According to HSE06-D3(BJ)//r2SCAN+rVV10, the etch step (*Si)3CH + OH(g) → (*Si)3C• + H2O(g) (OH• taking H) on 4H-SiC(000-1) surface terminated by one H on every topmost C atom (periodic surface cell, 0.98 nm² in area) (remark: not checked against measurements; its electronic state is in doubt; on the hexagonally stacked one of this polytype's two terraces; the gas has taken charge in one state, which semilocal DFT tends to put too low) has an adsorption energy of the unreacted molecule (negative = exothermic) of -0.08 eV. According to HSE06-D3(BJ)//r2SCAN+rVV10, the reaction O-H* + Ta(NMe2)5 → O-Ta(NMe2)4* + HNMe2 (first ligand exchange) on hydroxylated monoclinic ZrO2(001), with 7.5 bridging OH per nm² (1.07 nm² cell) (remark: not checked against measurements) has a precursor-state adsorption energy before reaction (negative = bound) of -1.39 eV, a reaction energy from separated reactants to separated products of -0.94 eV, an E(separated products, best site found) − E(separated reactants) of -1.95 eV, an energy change from separated reactants to products still adsorbed on the surface of -1.84 eV and a desorption energy of the gaseous product of 0.90 eV. At the ωB97M-V//r2SCAN+rVV10 with a CCSD(T) cluster correction level, the reaction Ge-H* + BCl3 → Ge-Cl* + BHCl2 (ligand's swap with surface hydrogen) on H-covered Ge(100)-(2×1) at 1 ML (one H per dimer atom) (slab model with a 1.28 nm² lateral cell) (remark: not checked against measurements) shows a precursor-state adsorption energy before reaction (negative = bound) of -0.23 eV, a reaction energy from separated reactants to separated products of -0.07 eV, an energy change from separated reactants to products still adsorbed on the surface of -0.39 eV and a desorption energy of the gaseous product of 0.32 eV. According to HSE06-D3(BJ)//r2SCAN+rVV10, the etch step (*NH)(*O)SiF2 + HCl(g) → (*NH)SiClF2 + *OH (HCl breaking the Si-O back bond; once the site has reacted with 1 HF) on amorphous Si2N2O terminated with 1.7 NH2, 3.4 OH and 3.4 NH groups per nm² (the Si whose 1.62 Å bond is severed, initially bonded to F (1.58, 1.60 Å), O (1.62 Å) and N (1.68 Å), simulation cell of 1.18 nm²) (remark: not checked against measurements; a proton is already shared or passed in the adsorbed state; one patch of a glass that a learned potential made; one site of one small amorphous model; the surface is metastable, as it has a lower form) has an adsorption energy of the pre-reaction complex (negative if exothermic) of -0.94 eV. At the HSE06-D3(BJ)//r2SCAN+rVV10 level, the reaction SnCl2(g) → SnCl2* (addition to dangling bonds; the Sn atom bridges the two sites) at the two atoms of one dimer (bare Ge and bare Ge) on (2×1)-reconstructed Si(001) slab with the remaining surface sites capped by Cl atoms (simulation box cross-sectional area: 2.36 nm2) (remark: not checked against measurements; one of the step's bonds has already formed) shows an energy of adsorption of the unreacted species (exothermic taken as negative) of -1.08 eV. According to HSE06-D3(BJ)//r2SCAN+rVV10, the reaction Ga-O-H* + AlMe3 → Ga-O-AlMe2* + CH4 (next cycle's ligand exchange; following O-H* + GaMe3 → O-GaMe2* + CH4 and then O-GaMe2* + H2O → O-GaMe(OH)* + CH4 and then O-GaMe(OH)* + H2O → O-Ga(OH)2* + CH4; the grafted Ga is bonded to one O and one OH of the surface) on α-cristobalite SiO2(101) at a hydroxyl coverage of 4.9 nm⁻² (one OH per silanol Si) (simulation box cross-sectional area: 1.63 nm2) (remark: not checked against measurements; the starting surface has a lower form) has an energy of adsorption of the unreacted species (exothermic taken as negative) of -1.41 eV, a reaction energy from separated reactants to separated products of -2.04 eV, a reaction energy at the best site found, after byproduct desorption and relative to the separated reactants of -2.24 eV, a relative energy of the adsorbed product state before desorption (separated reactants = 0) of -2.14 eV and a desorption energy of the gas-phase product of 0.10 eV. According to HSE06-D3(BJ)//r2SCAN+rVV10, the reaction O-Zr(NMe2)3* + H2O → O-Zr(NMe2)2(OH)* + HNMe2 (co-reactant's ligand exchange; following O-H* + Zr(NMe2)4 → O-Zr(NMe2)3* + HNMe2; the grafted Zr is bonded to two O and one OH of the surface) on amorphous Ta2O5 with 4.7 OH/nm² (slab model with a 1.27 nm² lateral cell) (remark: not checked against measurements; one patch of a glass that a learned potential made; the reference surface relaxed to a lower form; the starting fragment isn't quite the equation's) has a precursor-state adsorption energy before reaction (negative = bound) of -0.78 eV and an E(separated products, best site found) − E(separated reactants) of -0.65 eV. At the rev-vdW-DF2//r2SCAN+rVV10 level, the reaction Al-N-H* + Ti(NMe2)4 → Al-N-Ti(NMe2)3* + HNMe2 (next cycle's ligand exchange; following N-H* + AlMe3 → N-AlMe2* + CH4 and then N-AlMe2* + NH3 → N-AlMe(NH2)* + CH4 and then N-AlMe(NH2)* + NH3 → N-Al(NH2)2* + CH4; the grafted Al is bonded to one N and two NH2 of the surface) on β-Si3N4(0001) with 6.0 NH2 and 6.0 NH per nm² (1.50 nm² cell) (remark: not checked against measurements) shows an energy of adsorption of the unreacted species (exothermic taken as negative) of -0.69 eV, a reaction energy from separated reactants to separated products of -0.36 eV, a relative energy of the adsorbed product state before desorption (separated reactants = 0) of -0.63 eV and a desorption energy of the gas-phase product of 0.27 eV. According to RPBE//r2SCAN+rVV10, the etch step *TiF + HCl(g) → *TiF-Cl + H (on 1 O) (HCl splitting its H-Cl bond) on fluorine-covered rutile TiO2(110) slab with 5.2 atop and 5.2 bridge-site F atoms per nm² (periodic surface cell, 1.15 nm² in area) (remark: not checked against measurements; sensitive to the slab's thickness; the surface is metastable, as it has a lower form) has an adsorption energy of the unreacted molecule (negative = exothermic) of 0.06 eV and a ΔE_rxn (separated reactants → product) of 1.47 eV. At the RPBE//r2SCAN+rVV10 level, the etch step CHF3(g) → CHF2 (on 1 Ni) + F (on 3 Ni) (CHF3 breaking its C-F bond) on clean Ni(111) (periodic surface cell, 0.83 nm² in area) (remark: not checked against measurements) shows an adsorption energy of the unreacted molecule (negative = exothermic) of 0.23 eV and a ΔE_rxn (separated reactants → product) of 0.75 eV. At the r2SCAN+rVV10 level, the ligand transfer F* + BBr3 → Br* + BFBr2, which hands Br to a top Hf atom (originally bonded to 6 F) on HfF4 in amorphous form (periodic surface cell, 1.39 nm² in area) (remark: not checked against measurements; one site of one small amorphous model) shows an adsorption energy of the unreacted molecule (negative = exothermic) of -0.72 eV, a reaction energy from the separated reactants to the separated products of -0.47 eV, a reaction energy with products still adsorbed, relative to the separated reactants of -0.77 eV and a product desorption energy of 0.30 eV. At the HSE06-D3(BJ)//r2SCAN+rVV10 level, the reaction NH3(g) + Cl* → NH2* + HCl(g) (exchange with a surface group; the molecule's H atom bonds to the surface group's Cl atom, and the rest of the molecule stays on the surface) at a surface In atom on otherwise hydrogen-covered InN(0001) surface (75% H coverage of the top-layer atoms, H bonded to a neighbouring In, lateral cell area 1.30 nm²) (remark: not checked against measurements) shows a precursor-state adsorption energy before reaction (negative = bound) of -1.83 eV and a reaction energy from separated reactants to separated products of 0.85 eV. According to RPBE//r2SCAN+rVV10, the reaction H2O → OH* + H* (dissociative adsorption) on clean Nb(110) (slab model with a 1.23 nm² lateral cell) (remark: not checked against measurements) has a precursor-state adsorption energy before reaction (negative = bound) of -0.22 eV and a reaction energy ΔE, separated reactants → product of -2.26 eV. At the HSE06-D3(BJ)//r2SCAN+rVV10 level, the ligand transfer F* + Hacac → acac* + HF, which hands acac to a top Ga atom (originally bonded to 6 F) on six-coordinated surface site of GaF3(01-12) (periodic surface cell, 2.01 nm² in area) (remark: not checked against measurements) shows an adsorption energy of the unreacted molecule (negative = exothermic) of -2.02 eV and a reaction energy from the separated reactants to the separated products of -1.16 eV. According to RPBE//r2SCAN+rVV10, the ligand transfer F* + BCl3 → Cl* + BFCl2, which hands Cl to a top La atom (originally bonded to 9 F; already with 1 Cl in place of as many F) on LaF3(0001) (periodic surface cell, 1.33 nm² in area) (remark: not checked against measurements) has an adsorption energy of the unreacted molecule (negative = exothermic) of -0.05 eV. According to r2SCAN+rVV10, the etch step *Al + *NH2 + HF(g) → *Al-F + NH3(g) (HF turning NH2 into NH3; once the site has reacted with 2 HF) on bare (10-10)-oriented AlN substrate (simulation box with 0.93 nm² in-plane area) (remark: not checked against measurements) has an adsorption energy of the pre-reaction complex (negative if exothermic) of -1.31 eV and a reaction energy from separated reactants to separated products of -0.70 eV.